Compound  Space group  System  Functional  Result
double perovskite Ba₂O₆SbY  -  [110], [001] shear strain component = +6.75%  r2SCAN  mean electron effective mass 0.43 electron masses
CoFe₂Mn₃  P2/m  under biaxial strain of -1.5% in the (010) plane, other dimensions fixed  optB86b-vdW  net magnetic moment 0.00 μB per atom
GeHfTi  P6̄2m  uniaxially strained by +2% along [112̄0]  r2SCAN  mean transverse strain -0.560 %
Cu₂Y₂Zn  P4/mbm  -  AM05  theoretical band gap 0.00 eV